Calculated properties

With HSE06 hybrid DFT, we obtain for Ir at an interstitial site in silicon (charge 0, spin 1/2, about Cs symmetry, nucleus: Si with 1 Ir at 2.33 Å and 4 Si at 2.33 to 2.60 Å, with the most spin) (remark: the isotropic part lacks core polarization) a ²⁹Si principal hyperfine coupling constant (smallest in magnitude) of -0.45 MHz, a middle principal silicon-29 HFC value by magnitude of 0.53 MHz and a largest-magnitude principal component of A(²⁹Si) of -73.0 MHz.